Computed values

We ran r2SCAN meta-GGA on a Ga atom (neighbours O at 1.83, 1.83 and 1.88 Å; nearest metal Ga at 2.64 Å; 4.57 Å from the defect) with the most spin in its sphere at an O vacancy holding one H (charge 0; as H on metal; the missing O was bonded to 1 In and 2 Ga; nearest metals Ga at 1.6 Å, In at 2.1 Å, Ga at 2.4 Å, In at 3.5 Å and Zn at 3.5 Å) in underdense amorphous InGaZnO4 of density 5.53 g/cm³ (remark: a learned potential made the glass; this form is never the stable one in HSE06) and found that its s-orbital spin population in the atom's PAW sphere is 0.069 electrons, its p spin population ρ_p inside the atom's PAW sphere is 0.091 electrons and its d contribution to the atomic spin moment inside the PAW sphere is 0.010 electrons.